First-principles data

| Formula | Space group | Functional | Result |
|---|---|---|---|
| Er2CuB4O10 | P2_1/c | r2SCAN+U | θCW without 4f moments 0.82 K |
| C6H12N2O8 | P2_1/c | r2SCAN+rVV10 | per-atom electron population of the occupied C(2p) states 2.1; DOS-weighted average of E − E_VBM over occupied C 2p states -5.58 eV; per-atom electron population of the occupied H(1s) states 0.5; DOS-weighted average of E − E_VBM over occupied H 1s states -6.36 eV; per-atom electron population of the occupied O(2p) states 4.7; DOS-weighted average of E − E_VBM over occupied O 2p states -3.24 eV |
| Y5Co2Al2 | Pbam | r²SCAN | avg. Bader vol. (Y) 20.0 Å³; avg. Bader vol. (Co) 22.5 Å³; avg. Bader vol. (Al) 30.9 Å³ |
| TlYMo2O8 | P-3m1 | r²SCAN | energy above the hull (EAH) 20 meV atom⁻¹; cohesive energy per atom 5.77 eV atom⁻¹; density 4.36 g cm⁻³; SOC-corrected formation energy -2.404 eV atom⁻¹ |
| Ta2VRu | P4/mmm | r²SCAN | abs(CQ) for V 3.27 MHz; highest V NQR frequency 0.701 MHz; electric field gradient (EFG) Vzz at ruthenium nuclei 7.93 ×10²¹ V/m²; asymmetry parameter η of the Ru EFG tensor 0.00; abs(CQ) for Ru 88.2 MHz; highest Ru NQR frequency 26.5 MHz |
| Mg2Ni3P | P6_3/mmc | r²SCAN | formation energy -0.49 eV atom⁻¹ |
| NaPdAuO4 | Imma | r²SCAN | volume 13.3 Å³ per atom |
| ordered Zr1.5Ti0.5Cu | P4/mmm | r²SCAN | abs(CQ) for Cu 7.46 MHz; highest Cu NQR frequency 3.73 MHz |
| Ni2Pd3Pt2 | C2/m | HSE | calculated band gap 0.00 eV |
| C14H14F6N2O6S2 | P-1 | r2SCAN+rVV10 shifted to the HSE06 gap | zero-frequency electronic refractive index 1.65; high-frequency dielectric constant 2.73; real refractive index (589 nm) 1.69; Δn(λ → ∞) 0.249; 589 nm birefringence 0.289; Abbe number Vd 25 |
| Y6Ge3Se2S | C2/m | r²SCAN | DOS-weighted average of E − EF over occupied Se 4p states -4.10 eV; per-atom electron population of the occupied S(3p) states 4.8; DOS-weighted average of E − EF over occupied S 3p states -4.27 eV |
| Ru2VGe | Fm-3m | r²SCAN | density of electronic states at εF 0.65 per eV per atom |